formula & symmetry & system & functional & remark & result \\
\hline
reaction Ti(CH3)Cl3(g) + Si2Cl6(g) + 5 H2(g) → TiSi2(s) + CH4(g) + 9 HCl(g) & - & - & CCSD(T) with measured sublimation enthalpies and rev-vdW-DF2's formation energy of the solid & - & reaction enthalpy at 298 K 4.93 eV \\
gas-phase dissociative ionization e⁻ + NbF4(OiPr) → NbF4⁺ + OiPr + 2 e⁻ & - & - & B2GP-PLYP-D3(BJ)//ωB97X-D3(BJ) & not checked against measurements & thermochemical threshold at 0 K 12.37 eV \\
2×1-reconstructed (100) face of silicon with one hydrogen atom chemisorbed on every dimer atom & - & band of the rock of CH3 bonded to C (the lower in wavenumber of 2 such; 2 modes per cell) at the reacting site after the step Si-H* + Hf(MeCp)2Me(OMe) → Si-Hf(MeCp)2(OMe)* + CH4, 1.2 nm² cell & PBEsol & the product may have lower forms & intensity-weighted ⟨ν̃_harm⟩ 952 1/cm \\
2H-tungsten diselenide & P6$_3$/mmc & $\mathrm{Nb_{W}}$-$\mathrm{H_{i}}$, 2H polytype, at the measured lattice, charge 0, C2v symmetry, local vibrational mode: the 2nd highest of 4 & r2SCAN & - & change in harmonic wavenumber upon deuteration at the defect's H site -396.1 1/cm; H/D wavenumber ratio in the harmonic approximation on deuteration of the defect 1.412 \\